Task: estimate the r2SCAN result for CaO [P63/mmc].
Answer: bulk elastic modulus 94 GPa
Experiment gives CaO (halite, Fm-3m) a bulk modulus of 111 GPa (static compression).

Task: estimate the r2SCAN+rVV10 result for the barium bismuth oxide Ba$_7$Bi$_3$O$_2$ [I4/mmm, tetragonal].
Answer: bulk elastic modulus 38 GPa

Q: What does r2SCAN give for Ti8Nb3SbO26 [P2/m]?
A: The bulk elastic modulus is 178 GPa.

Q: What does r2SCAN+rVV10 give for the barium indium arsenide Ba$_3$InAs$_3$ [Pnma, orthorhombic]?
A: The bulk elastic modulus is 35 GPa.

Q: What does r2SCAN give for TlLaThTiO6 [P4/nmm]?
A: The bulk elastic modulus is 83 GPa.

Task: estimate the PBEsol result for Ti$_8$C$_3$N$_4$ [R$\bar{3}$m, rhombohedral].
Answer: bulk elastic modulus 258 GPa

Q: What does r2SCAN give for the yttrium bismuth antimonide Y$_4$BiSb$_3$ [Pm$\bar{3}$m, cubic]?
A: The bulk elastic modulus is 62 GPa.

Task: estimate the r2SCAN result for the calcium iron silicide CaFe$_4$Si$_2$ [P4$_2$/mnm, tetragonal].
Answer: bulk elastic modulus 110 GPa

Task: estimate the r2SCAN result for the zirconium osmium gold carbide Zr$_{36}$OsAu$_{17}$C$_{18}$ [P$\bar{6}$m2, hexagonal].
Answer: bulk elastic modulus 156 GPa

Q: What does r2SCAN give for the sodium copper tantalum oxide NaCu$_2$Ta$_4$O$_{12}$ [Pmmn, orthorhombic]?
A: The bulk elastic modulus is 195 GPa.

Task: estimate the r2SCAN+rVV10 result for ordered Cd$_{0.5}$Zn$_{0.5}$Se [P$\bar{4}$m2, tetragonal].
Answer: bulk elastic modulus 60 GPa

Q: What does r2SCAN give for the sodium titanium tungsten nitride NaTi$_3$W$_2$N$_6$ [R$\bar{3}$m, rhombohedral]?
A: The bulk elastic modulus is 247 GPa.

Task: estimate the r2SCAN+rVV10 result for Heusler Fe$_2$TiSi.
Answer: bulk elastic modulus 256 GPa

Q: What does r2SCAN+D4 give for the bismuth telluride Bi$_8$Te$_3$ [R$\bar{3}$m, rhombohedral]?
A: The bulk elastic modulus is 32 GPa.

Q: What does r2SCAN give for WTeO$_6$ [R$\bar{3}$, rhombohedral]?
A: The bulk elastic modulus is 80 GPa.

Q: What does r2SCAN give for PbCdTeO6 [P-31c]?
A: The bulk elastic modulus is 140 GPa.